ZrSiC2 (R3m, rhombohedral), uniaxial strain ε = +1.6% along [0001] by DFT (PBEsol) (remark: without LO-TO splitting) => ω_max(Γ) 743 1/cm
zinc-blende hafnium monocarbide (F-43m, cubic) by DFT (PBE) => calculated E_gap 0.3 eV
InLiS (P4/mmm, tetragonal) by DFT (PBEsol) => N(E) within ~0.2 eV of E_F 0.310 states/eV per atom
Ge3Sn (R3m, rhombohedral), uniaxial strain ε = +3% along [11-20] by DFT (PBE) => unit-cell edge length c 20.71 angstrom, density 5.102 g cm⁻³, nearest-neighbor distance averaged over all atoms 2.550 angstrom, smallest first-neighbour distance of germanium 2.498 angstrom, largest Ge–ligand distance in the first coordination shell 2.690 angstrom, average transverse strain -0.670 %